DFT results

Q: What does DFT (r2SCAN) give for strontium zinc oxysulfide (SrZnOS) (space group Cmc21)?
A: The spontaneous polarization P_s is 39.9 μC/cm2, the barrier height for polarisation switching, upper bound is 116 meV/atom, the potential-well depth of the polar phase (upper limit) is 116 meV/atom, the upper bound on the ideal switching field is 38.1 MV/cm and the energy difference ΔE (non-polar reference minus polar structure) is 116 meV/atom.

Q: What does DFT (r2SCAN) give for orthorhombic perovskite bismuth indate (space group Pna21)?
A: The spontaneous polarization P_s is 72.2 μC/cm2, the barrier height for polarisation switching, upper bound is 12.7 meV/atom, the potential-well depth of the polar phase (upper limit) is 7.7 meV/atom, the upper bound on the ideal switching field is 6.7 MV/cm and the energy difference ΔE (non-polar reference minus polar structure) is 7.7 meV/atom.

Q: What does DFT (r2SCAN) give for lead niobate (PbNb2O6) (space group R3)?
A: The spontaneous polarization P_s is 0.6 μC/cm2, the barrier height for polarisation switching, upper bound is 0.0 meV/atom, the potential-well depth of the polar phase (upper limit) is 0.0 meV/atom and the energy difference ΔE (non-polar reference minus polar structure) is 0.0 meV/atom.

Task: estimate the DFT (r2SCAN) result for ordered Mg0.5Zn0.5S (space group Pmc21).
Answer: spontaneous polarization P_s 59.3 μC/cm2, barrier height for polarisation switching, upper bound 113 meV/atom, potential-well depth of the polar phase (upper limit) 113 meV/atom, upper bound on the ideal switching field 28.9 MV/cm and energy difference ΔE (non-polar reference minus polar structure) 113 meV/atom

Task: estimate the DFT (r2SCAN) result for CrW2TeO12 (space group P1).
Answer: spontaneous polarization P_s 65.1 μC/cm2, barrier height for polarisation switching, upper bound 84.1 meV/atom, potential-well depth of the polar phase (upper limit) 84.1 meV/atom, upper bound on the ideal switching field 34.4 MV/cm and energy difference ΔE (non-polar reference minus polar structure) 84.1 meV/atom

Task: estimate the r²SCAN+U result for Ca2Fe2O5 (space group Ima2).
Answer: spontaneous polarization P_s 40.6 μC/cm2, barrier height for polarisation switching, upper bound 71.8 meV/atom, potential-well depth of the polar phase (upper limit) 71.8 meV/atom, upper bound on the ideal switching field 36.2 MV/cm and energy difference ΔE (non-polar reference minus polar structure) 71.8 meV/atom

Q: What does r²SCAN+U give for hexagonal indium manganite (space group P63cm)?
A: The spontaneous polarization P_s is 3.4 μC/cm2 and the barrier height for polarisation switching, upper bound is 7.1 meV/atom.

Task: estimate the DFT (r2SCAN) result for lead(II) zirconate (PbZrO3) (space group Cm).
Answer: spontaneous polarization P_s 67.0 μC/cm2, barrier height for polarisation switching, upper bound 22.9 meV/atom, potential-well depth of the polar phase (upper limit) 22.9 meV/atom, upper bound on the ideal switching field 5.7 MV/cm and energy difference ΔE (non-polar reference minus polar structure) 22.9 meV/atom

Q: What does DFT (r2SCAN) give for Bi6Cr2O15 (space group Ccc2)?
A: The spontaneous polarization P_s is 41.5 μC/cm2, the barrier height for polarisation switching, upper bound is 36.2 meV/atom, the potential-well depth of the polar phase (upper limit) is 36.2 meV/atom, the upper bound on the ideal switching field is 13.8 MV/cm and the energy difference ΔE (non-polar reference minus polar structure) is 36.2 meV/atom.

Q: What does DFT (r2SCAN) give for KZn4Sb3O12 (space group R3)?
A: The spontaneous polarization P_s is 49.8 μC/cm2, the barrier height for polarisation switching, upper bound is 99.2 meV/atom, the potential-well depth of the polar phase (upper limit) is 99.2 meV/atom, the upper bound on the ideal switching field is 40.0 MV/cm and the energy difference ΔE (non-polar reference minus polar structure) is 99.2 meV/atom.

Q: What does DFT (r2SCAN) give for potassium diuranate (K2U2O7) (space group P21/c)?
A: The spontaneous polarization P_s is 0.0 μC/cm2.

Task: estimate the r²SCAN+rVV10 result for PNF2 (space group Cmc21).
Answer: spontaneous polarization P_s 2.6 μC/cm2, barrier height for polarisation switching, upper bound 19.0 meV/atom, potential-well depth of the polar phase (upper limit) 16.3 meV/atom and energy difference ΔE (non-polar reference minus polar structure) 16.3 meV/atom

Q: What does DFT (r2SCAN) give for Ge2Ta2O7 (space group Cmc21)?
A: The spontaneous polarization P_s is 25.9 μC/cm2, the barrier height for polarisation switching, upper bound is 61.6 meV/atom, the potential-well depth of the polar phase (upper limit) is 61.6 meV/atom, the upper bound on the ideal switching field is 53.0 MV/cm and the energy difference ΔE (non-polar reference minus polar structure) is 61.6 meV/atom.

Q: What does DFT (r2SCAN) give for Sr2InAlS5 (space group Cmc21)?
A: The spontaneous polarization P_s is 34.8 μC/cm2, the barrier height for polarisation switching, upper bound is 158 meV/atom, the potential-well depth of the polar phase (upper limit) is 141 meV/atom, the upper bound on the ideal switching field is 79.5 MV/cm and the energy difference ΔE (non-polar reference minus polar structure) is 141 meV/atom.

Q: What does DFT (r2SCAN) give for Mg2GaNbN4 (space group Pmn21)?
A: The spontaneous polarization P_s is 115 μC/cm2, the barrier height for polarisation switching, upper bound is 54.8 meV/atom, the potential-well depth of the polar phase (upper limit) is 54.8 meV/atom, the upper bound on the ideal switching field is 15.9 MV/cm and the energy difference ΔE (non-polar reference minus polar structure) is 54.8 meV/atom.

Q: What does r²SCAN+rVV10 give for Mg2CdTeSe2 (space group Cmc21)?
A: The spontaneous polarization P_s is 49.0 μC/cm2, the barrier height for polarisation switching, upper bound is 92.9 meV/atom, the potential-well depth of the polar phase (upper limit) is 92.9 meV/atom, the upper bound on the ideal switching field is 27.1 MV/cm and the energy difference ΔE (non-polar reference minus polar structure) is 92.9 meV/atom.